Simulation summary

We ran RPBE//rev-vdW-DF2 on Ru(acac)2(CO)2 adsorbed on Ru(0001) precovered with 5.0 H per nm² (1.59 nm² cell, acac: acetylacetonate) (remark: the same calculation in rev-vdW-DF2 missed its lab check on clean surfaces; the search may have missed a lower arrangement of the layer) and found that its energy of adsorption (negative = exothermic) is 0.67 eV and its change in adsorption energy relative to the clean surface (positive = weaker binding) is 0.15 eV.
We ran ωB97M-V//ωB97X-D3(BJ) on the unimolecular decomposition HfOI⁻ → I + HfO⁻ in vacuum (remark: not checked against measurements; includes a large, rough spin-orbit shift) and found that its E_diss at 0 K is 4.16 eV.
When Sb3 Se1 Zr5 [P63/mcm] (r2SCAN structure) is calculated with DFT-r2SCAN, the Sharvin conductance per unit area through the (0001) plane is 0.456 ×10¹⁵ S/m², the Sharvin conductance per unit area through the (10-10) plane is 0.314 ×10¹⁵ S/m², the Sharvin conductance per unit area through the (11-20) plane is 0.316 ×10¹⁵ S/m² and the Sharvin conductance per unit area through the (10-11) plane is 0.419 ×10¹⁵ S/m².
When the gas-phase reaction SeHF → Se + HF is calculated with ωB97M-V//PBE0-D3(BJ) (remark: not checked against measurements), the reaction enthalpy ΔH_r at T = 298 K is 71.4 kJ mol⁻¹, the free energy change ΔG for the reaction at 298 K, 1 bar is 42 kJ mol⁻¹, the free energy change ΔG for the reaction at 500 K, 1 bar is 22 kJ mol⁻¹ and the free energy change ΔG for the reaction at 700 K, 1 bar is 1 kJ mol⁻¹.
We ran rev-vdW-DF2 on r2SCAN+rVV10 geometries on one manganese atom on an unsupported 1T-phase SnS2 monolayer with one sulfur vacancy on the upper side (remark: the same calculation in r2SCAN+rVV10 missed its lab check; a lower state that displaces an atom of the sheet isn't counted) and found that its adsorption energy at the most stable site, relative to the isolated atom (positive = bound) is 4.20 eV and its energy relative to an adatom on the pristine sheet at its deepest site is -0.78 eV.
When polar orthorhombic (Pca21) Hf0.75Zr0.25O2 with uncompensated vacancies on 3.12% of the O sites (stress-free, one quasi-random Hf24Zr8O62 cell, uniform polarization reversal through the tetragonal structure) is calculated with r2SCAN+rVV10, the average volume per cation in the transition-state structure is 33.24 Å³ and the calculated bandgap energy (at the transition state) is 1.61 eV.
We ran DFT-r2SCAN on N at a substitutional site paired with O in an interstitial position in diamond cubic Si [Fd-3m] (charge -1, C1 symmetry, atom: the defect's N, with 3 Si as neighbours) and found that its maximum eigenvalue of the atom's 3×3 on-site Hessian block (all other atoms frozen) is 25.7 eV/Å², its self-force constant along the middle principal axis with the rest of the lattice frozen is 20.1 eV/Å² and its on-site IFC (softest axis, other atoms fixed) is 4.81 eV/Å².
We ran DFT (LDA) on ZnO (wurtzite), Sc content 4.17% of cation sites, compensating cation vacancies 2.08% of cation sites (stress-free, one quasi-random Zn45Sc2O48 cell, single domain) (remark: not checked against measurements) and found that its piezoelectric constant e31 is -0.40 C/m2, its piezoelectric constant e15 is -0.50 C/m2 and its e31,f is -2.39 C/m2.
We ran RPBE//rev-vdW-DF2 on decomposition of adsorbed Co(CH2CCH2)(CO) to adsorbed Co(CH2CCH2) and adsorbed CO on the Co(0001) surface (remark: this method puts whole depositions too far uphill) and found that its Δ_rE for separately adsorbed species is 0.21 eV.
When the gas-phase ion-pair formation e⁻ + Mo(O2CH) → Mo⁺ + O2CH⁻ + e⁻ is calculated with ωB97M-V//ωB97X-D3(BJ) (remark: not checked against measurements), the thermochemical threshold at 0 K is 7.21 eV.
When the aqueous half-reaction [Cu(OH)(H2O)5]⁺ + e⁻ ⇌ [Cu(OH)(H2O)] + 4 H2O is calculated with r2SCAN-D4/SMD//B3LYP-D4 with no outer waters and a literature proton hydration energy (remark: the same calculation in ωB97M-V/SMD missed its lab check; the method's mean absolute error on like measurements is 0.26 V), the standard electrode potential relative to the standard hydrogen electrode (SHE) is 0.18 V.
We ran r2SCAN+rVV10 on a neutral As atom on Si's site in Cl-terminated Si(001)-(2×1) (2.36 nm² cell) and found that its average length of the bonds to the host lattice formed by arsenic in the topmost atomic plane is 2.45 Å, its mean As–host bond distance with As in the 2nd atomic layer is 2.43 Å, its mean length of the As atom's bonds to the host (in the third atomic layer (between the dimer rows)) is 2.45 Å, its mean length of the As atom's bonds to the host (in the third atomic layer (under a dimer row)) is 2.41 Å, its mean length of the As atom's bonds to the host (in the fourth atomic layer (between the dimer rows)) is 2.45 Å and its mean length of the As atom's bonds to the host (in the fourth atomic layer (under a dimer row)) is 2.41 Å.